Calculated properties

hydroxylated m-HfO2(-111) with 2.3 terminal and 2.3 bridging OH groups per nm², reaction O-H* + (O)2Hf(NMe2)2* → (O)3Hf(NMe2)* + HNMe2 (later ligand exchange; following O-H* + Hf(NMe2)4 → O-Hf(NMe2)3* + HNMe2 and then O-H* + O-Hf(NMe2)3* → (O)2Hf(NMe2)2* + HNMe2; the grafted Hf is bonded to four O of the surface), periodic surface cell, 1.31 nm² by r2SCAN+rVV10 (remark: this method missed its lab check on barriers; may be largely strain; the path ends above the lowest product, and the step's own rise may be far lower) -> effective energy barrier including the desorption step (largest climb from any state to any later state) 1.98 eV